Computed values

When cubic HfTa3CN3 (space group No. 221) is calculated with PET-OMAD-S (machine-learned potential), the volume is 11 Å³/atom.

We ran DFT-PBEsol on Li2Pd3Zn (space group P4/mmm) and found that its volume is 13 Å³/atom.

When monoclinic AgCdGaSe3 (silver cadmium gallium selenide) (space group No. 8) is calculated with DFT (LDA), the volume is 25 Å³/atom.

When tetragonal Ti2Mo2C3 (titanium molybdenum carbide) (space group No. 139) is calculated with DFT-PBEsol, the volume is 11 Å³/atom.

We ran DFT-PBEsol on hexagonal HfScB4 (hafnium scandium boride) (space group No. 191) (m/n superlattice, m = 2, n = 2) and found that its volume is 10 Å³/atom.

When Na2Ga2TeSe3 (space group C2) is calculated with HISS, the volume is 28 Å³/atom.

When Sn3C (space group P63mc) is calculated with DFT-r2SCAN, the volume is 24 Å³/atom.

We ran DFT-PBEsol on monoclinic Ga4AlP2BiSb2 (space group No. 8) and found that its volume is 25 Å³/atom.

We ran DFT-PBEsol on rhombohedral LiNiTe2 (lithium nickel telluride) (space group No. 166) and found that its volume is 21 Å³/atom.

When cubic CrAu3 intermetallic (space group No. 221) is calculated with DFT-HSE06 (remark: not the ground state), the volume is 17 Å³/atom.

We ran mBEEF on LT-TiPtGe ((001)-plane biaxial strain: +1.6%) and found that its volume is 17 Å³/atom.

We ran DFT-r2SCAN on Na2AcLaSe4 (space group P2/m) and found that its volume is 30 Å³/atom.